{"compound": "orthorhombic Co₂AlB₂", "space_group": "Cmmm, No. 65", "method": "r²SCAN", "bulk elastic modulus [GPa]": 229}
{"compound": "hexagonal LaGa₂", "space_group": "P6/mmm, No. 191", "method": "r²SCAN", "bulk elastic modulus [GPa]": 73}
{"compound": "K2Pb2Ti2O7", "space_group": "P-3", "method": "r²SCAN", "bulk elastic modulus [GPa]": 38}
{"compound": "orthorhombic Pd₄Au₃", "space_group": "Immm, No. 71", "method": "GGA-PBEsol", "bulk elastic modulus [GPa]": 192}